Formula  Space group  Functional  4d orbital population per Ag atom (occupied states)  Occupied Ag 4d band center relative to the Fermi level [eV]  4s orbital population per Ga atom (occupied states)  Occupied Ga 4s band center relative to the Fermi level [eV]  4p orbital population per Ga atom (occupied states)  Occupied Ga 4p band center relative to the Fermi level [eV]
orthorhombic Mg5Ag6Ga  #71  DFT (r2SCAN)  9.9  -5.49  1.5  -6.55  3.2  -3.19